DFT results

Experiment gives unstrained GeO2 (amorphous) an optical gap of 5.63 eV. We ran revPBE on GeO2 (P6422) (on the lattice of TiO2) and found that its calculated bandgap energy is 1.31 eV.